* cubic Nb₁₂MnIr₃ (space group Fm3̄), double counting: fixed, bands: r2scan, kelvin: 600: r²SCAN+DMFT at 600 K with a fixed double counting, paramagnetic paramagnet's gap by DMFT 0.0 eV, mass enhancement by DMFT 1.12, electronic heat capacity coefficient γ by DMFT, per formula unit 20.3 mJ/(mol K²), paramagnet's largest lasting local moment along one axis by DMFT 0.40 μB, largest instantaneous local moment along one axis by DMFT 2.14 μB
* cubic RbAgF₃ (space group Pm3̄m), double counting: following, kelvin: 600: PBEsol+DMFT at 600 K, paramagnetic paramagnet's gap by DMFT 2.3 eV, paramagnet's largest lasting local moment along one axis by DMFT 0.90 μB, largest instantaneous local moment along one axis by DMFT 0.95 μB
* tetragonal CoRhBi (space group I4̄m2), double counting: fixed, bands: r2scan, kelvin: 600: r²SCAN+DMFT at 600 K with a fixed double counting, paramagnetic paramagnet's gap by DMFT 0.0 eV, paramagnet's largest lasting local moment along one axis by DMFT 1.17 μB, largest instantaneous local moment along one axis by DMFT 1.68 μB
* hexagonal La₃PdAlS₇ (space group P6₃), u: 8.2, j: 0.93, double counting: following, bands: pbesol, kelvin: 600: PBEsol+DMFT at 600 K with U = 8.2 eV and J = 0.93 eV, paramagnetic paramagnet's gap by DMFT 0.0 eV, mass enhancement by DMFT 1.15, electronic heat capacity coefficient γ by DMFT, per formula unit 4.8 mJ/(mol K²), paramagnet's largest lasting local moment along one axis by DMFT 0.12 μB, largest instantaneous local moment along one axis by DMFT 0.87 μB
* CoRh2 (space group P63/mmc): r²SCAN+DMFT at 600 K with a fixed double counting, paramagnetic paramagnet's gap by DMFT 0.0 eV, largest instantaneous local moment along one axis by DMFT 1.72 μB, paramagnet's largest lasting local moment along one axis by DMFT 1.00 μB
* monoclinic Ni₃V₅Te₈ (space group Pm), double counting: fixed, bands: pbesol, kelvin: 600: PBEsol+DMFT at 600 K with a fixed double counting, paramagnetic paramagnet's gap by DMFT 0.0 eV, mass enhancement by DMFT 1.90, electronic heat capacity coefficient γ by DMFT, per formula unit 67.7 mJ/(mol K²), paramagnet's largest lasting local moment along one axis by DMFT 1.17 μB, largest instantaneous local moment along one axis by DMFT 2.26 μB
* orthorhombic Lu₂Fe₃Si₄ (space group Cmcm), double counting: fixed, bands: pbesol, kelvin: 600: PBEsol+DMFT at 600 K with a fixed double counting, paramagnetic paramagnet's gap by DMFT 0.0 eV, mass enhancement by DMFT 2.39, electronic heat capacity coefficient γ by DMFT, per formula unit 58.2 mJ/(mol K²), paramagnet's largest lasting local moment along one axis by DMFT 1.20 μB, largest instantaneous local moment along one axis by DMFT 2.03 μB
* tetragonal Ti₃Mn₄Al (space group P4/mmm), double counting: fixed, bands: pbesol, kelvin: 600: PBEsol+DMFT at 600 K with a fixed double counting, paramagnetic paramagnet's gap by DMFT 0.0 eV, mass enhancement by DMFT 2.42, electronic heat capacity coefficient γ by DMFT, per formula unit 79.6 mJ/(mol K²), paramagnet's largest lasting local moment along one axis by DMFT 1.33 μB, largest instantaneous local moment along one axis by DMFT 2.35 μB
* SrCoN (space group P42/mmc), double counting: following, bands: pbesol, kelvin: 600: PBEsol+DMFT at 600 K, paramagnetic paramagnet's gap by DMFT 0.0 eV, paramagnet's largest lasting local moment along one axis by DMFT 1.64 μB, largest instantaneous local moment along one axis by DMFT 1.92 μB
* Mn2RuP (space group P4/mmm), double counting: fixed, kelvin: 600: r²SCAN+DMFT at 600 K with a fixed double counting, paramagnetic paramagnet's gap by DMFT 0.0 eV, largest instantaneous local moment along one axis by DMFT 3.07 μB
* Nb3Mn3ZnSi2 (space group P-6): r²SCAN+DMFT at 600 K with a fixed double counting, paramagnetic paramagnet's gap by DMFT 0.0 eV, largest instantaneous local moment along one axis by DMFT 2.18 μB, paramagnet's largest lasting local moment along one axis by DMFT 0.92 μB
* hexagonal TaNiB (space group P6̄2m): PBEsol+DMFT at 600 K with a fixed double counting, paramagnetic paramagnet's gap by DMFT 0.0 eV, mass enhancement by DMFT 1.13, electronic heat capacity coefficient γ by DMFT, per formula unit 1.8 mJ/(mol K²), largest instantaneous local moment along one axis by DMFT 1.08 μB, paramagnet's largest lasting local moment along one axis by DMFT 0.05 μB
* rhombohedral TiNi₃ (space group R3̄m): PBEsol+DMFT at 600 K with a fixed double counting, paramagnetic paramagnet's gap by DMFT 0.0 eV, mass enhancement by DMFT 1.29, electronic heat capacity coefficient γ by DMFT, per formula unit 3.8 mJ/(mol K²), largest instantaneous local moment along one axis by DMFT 1.61 μB, paramagnet's largest lasting local moment along one axis by DMFT 0.05 μB
* LiNiN (space group P-6m2), double counting: following, bands: r2scan, kelvin: 600: r²SCAN+DMFT at 600 K, paramagnetic paramagnet's gap by DMFT 0.0 eV, mass enhancement by DMFT 1.30, electronic heat capacity coefficient γ by DMFT, per formula unit 2.8 mJ/(mol K²), paramagnet's largest lasting local moment along one axis by DMFT 0.10 μB, largest instantaneous local moment along one axis by DMFT 1.08 μB
* orthorhombic Fe₂B₇ (space group Pbam): PBEsol+DMFT at 600 K with a fixed double counting, paramagnetic paramagnet's gap by DMFT 0.0 eV, mass enhancement by DMFT 1.52, electronic heat capacity coefficient γ by DMFT, per formula unit 18.7 mJ/(mol K²), instantaneous local moment by DMFT 1.74 μB, lasting local moment by DMFT 0.40 μB
* cubic Co₁₈Ni₈Sn (space group Im3̄m), double counting: fixed, bands: pbesol, kelvin: 600: PBEsol+DMFT at 600 K with a fixed double counting, paramagnetic paramagnet's gap by DMFT 0.0 eV, mass enhancement by DMFT 3.81, electronic heat capacity coefficient γ by DMFT, per formula unit 1217.6 mJ/(mol K²), paramagnet's largest lasting local moment along one axis by DMFT 1.30 μB, largest instantaneous local moment along one axis by DMFT 1.76 μB